According to PBEsol ΔSCF on HSE06 geometries, a Si atom (bonded to 1 N at 1.76 Å, 1 O at 1.79 Å and 2 C at 1.80 to 1.82 Å; bonded to the added N; 0.9 Å into the 4H-SiC from the interface) at N on C's site with added H (charge +2; 0.5 Å into the 4H-SiC from the interface) in a stack of SiO2/4H-SiC(11-20) interface (remark: atoms' shifts narrowly missed their lab check; one small model of the interface; the frozen core made Si's shifts 12% too large in test molecules) has an EB(Si 2p, with defect) − EB(Si 2p, same atom without defect) of 2.29 eV, an initial-state contribution to the Si 2p core-level shift relative to the same atom without the defect of 2.30 eV and a contribution of final-state screening to the silicon 2p XPS shift compared with the same atom without the defect of -0.01 eV.